First-principles data

r²SCAN gives Ga1 O6 Sr1 Te1 in P3̄1c a plasma frequency of 0.74 eV, a rms Fermi velocity of 0.55 ×10⁵ m/s, a resistivity times mean free path of 54.7 ×10⁻¹⁶ Ω m², a lowest plasma frequency of 0.68 eV, a highest plasma frequency of 0.85 eV and a resistivity times mean free path along best axis of 40.8 ×10⁻¹⁶ Ω m².

r²SCAN predicts that Ca2Au7Ge in P-4m2 has a plasma frequency of 4.18 eV, a rms Fermi velocity of 6.62 ×10⁵ m/s, a resistivity times mean free path of 20.2 ×10⁻¹⁶ Ω m², a lowest plasma frequency of 3.96 eV, a highest plasma frequency of 4.28 eV and a resistivity times mean free path along best axis of 20.0 ×10⁻¹⁶ Ω m².

r²SCAN predicts that B2 C2 Pr1 in P4/mbm has a plasma frequency of 5.16 eV, a rms Fermi velocity of 7.82 ×10⁵ m/s, a resistivity times mean free path of 15.5 ×10⁻¹⁶ Ω m², a lowest plasma frequency of 4.89 eV, a highest plasma frequency of 5.29 eV and a resistivity times mean free path along best axis of 15.1 ×10⁻¹⁶ Ω m².

r²SCAN predicts that Mg1 Rh9 W2 in P4/mmm has a plasma frequency of 4.94 eV, a rms Fermi velocity of 4.57 ×10⁵ m/s, a resistivity times mean free path of 9.77 ×10⁻¹⁶ Ω m², a lowest plasma frequency of 4.02 eV, a highest plasma frequency of 5.34 eV and a resistivity times mean free path along best axis of 8.31 ×10⁻¹⁶ Ω m².